With rev-vdW-DF2, we obtain for an ordered monolayer of the amine C8H19N (R-NH2 → RNH2*, R = octyl) on bare β-Ga2O3(010) (2.91 molecules per nm², 2 per cell) (remark: this kind of calculation missed its lab check; such changes were mostly too negative; includes a rearrangement of the surface) a coating-induced vacuum level shift without band bending of -1.65 eV.
With rev-vdW-DF2, we obtain for an ordered monolayer of the aminosilane C10H17NSi (O-H* + R-SiMe2(NMe2) → O-SiMe2R* + HNMe2, R = phenyl) on hydroxylated wurtzite ZnO(0001), with 5.6 bridging OH per nm² (molecules packed at 2.22 per nm², 2 to a cell) (remark: this kind of calculation missed its lab check; the polar slab has an unscreened field; such changes were mostly too negative) a coating-induced vacuum level shift without band bending of 0.68 eV.
With optB88-vdW on rev-vdW-DF2 geometries, we obtain for an ordered monolayer of the phosphonic acid C6H7O3P (R-PO(OH)2 → RPO3H* + H*, R = phenyl, H* on a surface anion) on rutile GeO2, clean (110) surface (molecules packed at 2.8 per nm², 1 to a cell) (remark: this kind of calculation missed its lab check; sensitive to the slab's thickness; such changes were mostly too negative) a coating-induced vacuum level shift without band bending of -2.57 eV.
Calculations on an ordered monolayer of the alkyne C20H38 (R-C≡CH → RCC* + ½ H2, R = octadecyl) on adsorbate-free Co(0001) surface (molecules packed at 3.81 per nm², 1 to a cell) with BEEF-vdW on rev-vdW-DF2 geometries (remark: this kind of calculation missed its lab check; such changes were mostly too negative) yield a work function shift ΔΦ on coating of -1.06 eV.
With BEEF-vdW on rev-vdW-DF2 geometries, we obtain for an ordered monolayer of the carboxylic acid C8H8O2 (R-COOH → RCOO* + H*, R = benzyl, H* on a surface anion) on unmodified AlN (10-10) surface (molecules packed at 2.59 per nm², 2 to a cell) (remark: this kind of calculation missed its lab check; such changes were mostly too negative) a coating-induced vacuum level shift without band bending of -1.34 eV.
With BEEF-vdW on rev-vdW-DF2 geometries, we obtain for an ordered monolayer of the phosphonic acid C11H23O3P (R-PO(OH)2 → RPO3H* + ½ H2, R = undec-10-enyl) on bare W(110) (4.04 molecules per nm², 2 per cell) (remark: this kind of calculation missed its lab check; such changes were mostly too negative) a work function shift ΔΦ on coating of -2.53 eV.
Calculations on an ordered monolayer of the phosphonic acid C7H9O3P (R-PO(OH)2 → RPO3H* + ½ H2, R = benzyl) on unmodified RuAl (110) surface (molecules packed at 3.19 per nm², 2 to a cell) with rev-vdW-DF2 (remark: this kind of calculation missed its lab check; r2SCAN+rVV10's magnetism here may be an artefact; such changes were mostly too negative) yield a work function shift ΔΦ on coating of -1.51 eV.
With rev-vdW-DF2, we obtain for an ordered monolayer of the alkyne C12H5F17 (R-C≡CH → RCC* + ½ H2, R = 1H,1H,2H,2H-perfluorodecyl) on bare Rh(111) (2.3 molecules per nm², 1 per cell) (remark: this kind of calculation missed its lab check; such changes were mostly too negative) a work function shift ΔΦ on coating of -0.04 eV.
Calculations on an ordered monolayer of the thiol C18H38S (R-SH → RS* + ½ H2, R = octadecyl) on bare Ni(111) (4.81 molecules per nm², 1 per cell) with r2SCAN+rVV10 on rev-vdW-DF2 geometries (remark: this kind of calculation missed its lab check; such changes were mostly too negative) yield a work function shift ΔΦ on coating of -1.77 eV.
With rev-vdW-DF2, we obtain for an ordered monolayer of the carboxylic acid C12H25NO2 (R-COOH → RCOO* + H*, R = 11-aminoundecyl, H* on a surface anion) on bare monoclinic HfO2(-111) (2.29 molecules per nm², 1 per cell) (remark: this kind of calculation missed its lab check; such changes were mostly too negative) a coating-induced vacuum level shift without band bending of -2.02 eV.
With optB88-vdW on rev-vdW-DF2 geometries, we obtain for an ordered monolayer of the amine C6H7N (R-NH2 → RNH2*, R = phenyl) on clean hexagonal La2O3(0001) (molecules packed at 4.99 per nm², 2 to a cell) (remark: this kind of calculation missed its lab check; such changes were mostly too negative) a coating-induced vacuum level shift without band bending of -0.39 eV.
With BEEF-vdW on rev-vdW-DF2 geometries, we obtain for an ordered monolayer of the phosphonic acid C11H23O3P (R-PO(OH)2 → RPO3H* + ½ H2, R = undec-10-enyl) on adsorbate-free Ir(111) surface (molecules packed at 4.49 per nm², 2 to a cell) (remark: this kind of calculation missed its lab check; such changes were mostly too negative) a work function shift ΔΦ on coating of -2.18 eV.
With BEEF-vdW on rev-vdW-DF2 geometries, we obtain for an ordered monolayer of the aminosilane C16H37NSi (O-H* + R-SiMe2(NMe2) → O-SiMe2R* + HNMe2, R = dodecyl) on Si(111), with one OH on each top Si atom (molecules packed at 3.13 per nm², 2 to a cell) (remark: this kind of calculation missed its lab check; such changes were mostly too negative; includes a rearrangement of the surface) a coating-induced vacuum level shift without band bending of -0.37 eV.
With rev-vdW-DF2, we obtain for an ordered monolayer of the sulfonic acid C4H10O3S (R-SO3H → RSO3* + ½ H2, R = butyl) on adsorbate-free Pt(111) surface (molecules packed at 3.75 per nm², 1 to a cell) (remark: this kind of calculation missed its lab check; such changes were mostly too negative) a work function shift ΔΦ on coating of -0.26 eV.
With optB88-vdW on rev-vdW-DF2 geometries, we obtain for an ordered monolayer of the phosphonic acid C4H11O3P (R-PO(OH)2 → RPO3H* + ½ H2, R = butyl) on bare Pd(111) (3.81 molecules per nm², 1 per cell) (remark: this kind of calculation missed its lab check; r2SCAN+rVV10's magnetism here may be an artefact; such changes were mostly too negative; noisy by about 0.05 eV) a work function shift ΔΦ on coating of -1.18 eV.
Calculations on an ordered monolayer of the amine C4H11N (R-NH2 → RNH2*, R = butyl) on bare Au(111) (3.92 molecules per nm², 2 per cell) with optB88-vdW on rev-vdW-DF2 geometries (remark: this kind of calculation missed its lab check; such changes were mostly too negative; noisy by about 0.05 eV; without the herringbone reconstruction; not every molecule is bonded to the surface) yield a work function shift ΔΦ on coating of -1.84 eV.
Calculations on an ordered monolayer of the phosphonic acid C6H2F5O3P (R-PO(OH)2 → RPO3H* + ½ H2, R = pentafluorophenyl) on bare Ta(110) (3.26 molecules per nm², 2 per cell) with r2SCAN+rVV10 on rev-vdW-DF2 geometries (remark: this kind of calculation missed its lab check; such changes were mostly too negative) yield a work function shift ΔΦ on coating of -1.44 eV.
With BEEF-vdW on rev-vdW-DF2 geometries, we obtain for an ordered monolayer of the phosphonic acid C6H6F9O3P (R-PO(OH)2 → RPO3H* + H*, R = 1H,1H,2H,2H-perfluorohexyl, H* on a surface anion) on bare rutile TiO2(110) (2.09 molecules per nm², 2 per cell) (remark: this kind of calculation missed its lab check; sensitive to the slab's thickness; such changes were mostly too negative) a coating-induced vacuum level shift without band bending of 0.07 eV.
With rev-vdW-DF2, we obtain for an ordered monolayer of the aminosilane C10H17NSi (O-H* + R-SiMe2(NMe2) → O-SiMe2R* + HNMe2, R = phenyl) on 4H-SiC(0001), with one OH on each top Si atom (3.05 molecules per nm², 2 per cell) (remark: this kind of calculation missed its lab check; on the hexagonally stacked one of this polytype's two terraces; such changes were mostly too negative; the uncoated slab has two close forms, which differ in work function) a coating-induced vacuum level shift without band bending of -0.36 eV.
Calculations on an ordered monolayer of the thiol C8H18S (R-SH → RS* + H*, R = octyl, H* on a surface anion) on unmodified RuO2 (110) surface (molecules packed at 2.55 per nm², 1 to a cell) with BEEF-vdW on rev-vdW-DF2 geometries (remark: this kind of calculation missed its lab check; r2SCAN+rVV10's magnetism here may be an artefact; such changes were mostly too negative; without spin, though the layer may be magnetic) yield a work function shift ΔΦ on coating of -0.75 eV.
With rev-vdW-DF2, we obtain for an ordered monolayer of the phosphonic acid C7H9O3P (R-PO(OH)2 → RPO3H* + ½ H2, R = benzyl) on adsorbate-free Al(111) surface (molecules packed at 4.15 per nm², 2 to a cell) (remark: this kind of calculation missed its lab check; such changes were mostly too negative; a thicker slab binds a little more weakly) a work function shift ΔΦ on coating of -1.61 eV.
With optB88-vdW on rev-vdW-DF2 geometries, we obtain for an ordered monolayer of the phosphonic acid C11H26NO3P (R-PO(OH)2 → RPO3H* + H*, R = 11-aminoundecyl, H* on a surface anion) on bare GaN(10-10) (2.43 molecules per nm², 2 per cell) (remark: this kind of calculation missed its lab check; such changes were mostly too negative; protons moved, so the layer isn't quite the equation's product) a coating-induced vacuum level shift without band bending of 0.53 eV.
Calculations on an ordered monolayer of the carboxylic acid C5H10O2 (R-COOH → RCOO* + ½ H2, R = butyl) on bare Re(0001) (3.81 molecules per nm², 1 per cell) with r2SCAN+rVV10 on rev-vdW-DF2 geometries (remark: this kind of calculation missed its lab check; such changes were mostly too negative) yield a work function shift ΔΦ on coating of -1.52 eV.
With r2SCAN+rVV10 on rev-vdW-DF2 geometries, we obtain for an ordered monolayer of the phosphonic acid C11H23O3P (R-PO(OH)2 → RPO3H* + ½ H2, R = undec-10-enyl) on bare TiN(100) (3.74 molecules per nm², 1 per cell) (remark: this kind of calculation missed its lab check; such changes were mostly too negative) a work function shift ΔΦ on coating of 0.82 eV.
Calculations on an ordered monolayer of the phosphonic acid C12H27O3P (R-PO(OH)2 → RPO3H* + H*, R = dodecyl, H* on a surface anion) on rutile SnO2, clean (110) surface (molecules packed at 3.11 per nm², 2 to a cell) with optB88-vdW on rev-vdW-DF2 geometries (remark: this kind of calculation missed its lab check; sensitive to the slab's thickness; such changes were mostly too negative; a proton has passed between the heads, so the equation gives their average form) yield a coating-induced vacuum level shift without band bending of -1.34 eV.
With optB88-vdW on rev-vdW-DF2 geometries, we obtain for an ordered monolayer of the sulfonic acid C10H5F17O3S (R-SO3H → RSO3* + ½ H2, R = 1H,1H,2H,2H-perfluorodecyl) on adsorbate-free Ag(111) surface (molecules packed at 2.32 per nm², 1 to a cell) (remark: this kind of calculation missed its lab check; such changes were mostly too negative; noisy by about 0.05 eV) a work function shift ΔΦ on coating of 0.84 eV.
With r2SCAN+rVV10 on rev-vdW-DF2 geometries, we obtain for an ordered monolayer of the thiol C6H6S (R-SH → RS* + H*, R = phenyl, H* on a surface anion) on bare tetragonal SrTiO3(001), SrO-ended (2.2 molecules per nm², 2 per cell) (remark: this kind of calculation missed its lab check; such changes were mostly too negative) a coating-induced vacuum level shift without band bending of 2.46 eV.
With r2SCAN+rVV10 on rev-vdW-DF2 geometries, we obtain for an ordered monolayer of the thiol C11H25NS (R-SH → RS* + ½ H2, R = 11-aminoundecyl) on unmodified NiAl (110) surface (molecules packed at 4.33 per nm², 1 to a cell) (remark: this kind of calculation missed its lab check; such changes were mostly too negative) a work function shift ΔΦ on coating of -2.63 eV.
With rev-vdW-DF2, we obtain for an ordered monolayer of the carboxylic acid C11H5F17O2 (R-COOH → RCOO* + ½ H2, R = 1H,1H,2H,2H-perfluorodecyl) on uncoated θ-TaN(0001) whose outermost layer is Ta (molecules packed at 2.69 per nm², 1 to a cell) (remark: this kind of calculation missed its lab check; such changes were mostly too negative; a carboxylate has bent over, and binds through its carbon too) a work function shift ΔΦ on coating of -1.04 eV.
With BEEF-vdW on rev-vdW-DF2 geometries, we obtain for an ordered monolayer of the amine C10H6F17N (R-NH2 → RNH2*, R = 1H,1H,2H,2H-perfluorodecyl) on adsorbate-free Cu(110) surface (molecules packed at 3.72 per nm², 2 to a cell) (remark: this kind of calculation missed its lab check; such changes were mostly too negative; a thicker slab binds a little more weakly) a work function shift ΔΦ on coating of -1.05 eV.
Calculations on an ordered monolayer of the amine C4H11N (R-NH2 → RNH2*, R = butyl) on unmodified ZrN (100) surface (molecules packed at 3.82 per nm², 2 to a cell) with optB88-vdW on rev-vdW-DF2 geometries (remark: this kind of calculation missed its lab check; such changes were mostly too negative; noisy by about 0.05 eV; its size may be too small, as electrons can leak through the layer) yield a work function shift ΔΦ on coating of -0.98 eV.
With optB88-vdW on rev-vdW-DF2 geometries, we obtain for an ordered monolayer of the thiol C12H26S (R-SH → RS* + ½ H2, R = dodecyl) on bare Ti(0001) (3.85 molecules per nm², 2 per cell) (remark: this kind of calculation missed its lab check; r2SCAN+rVV10's magnetism here may be an artefact; such changes were mostly too negative; noisy by about 0.05 eV; without spin, though the layer may be magnetic) a work function shift ΔΦ on coating of -1.72 eV.